Simulation summary

HSE06 gives TaIrCo4 intermetallic (space group #216) (remark: doubtful: the cells may be in different spin or electronic states, so their differences needn't come from the stated change) a density of states within about 0.4 eV of the Fermi level of 0.412 states/eV per atom and a spin polarisation near the Fermi level of -73.28 %. r2SCAN predicts that PtAg intermetallic (space group #59) has a density of states within about 0.4 eV of the Fermi level of 0.418 states/eV per atom.